Computed values

tetragonal HfAlC [P4/nmm, No. 129] by DFT (r2SCAN) => volume 13.7 Å³ per atom